Calculated properties

Q: What does GGA-PBEsol give for diffusion of H along the (11-22)[1-100] symmetric tilt GB in hcp Ru (remark: the same calculation in r2SCAN missed its lab check)?
A: The E_seg relative to the most stable bulk Ru site (negative = bound) is -0.13 eV.